Simulation summary

1. (001) La$_3$Co$_2$Al$_3$ surface (C2/m), terminated by a half layer of Al over La: r2SCAN electron work function 3.09 eV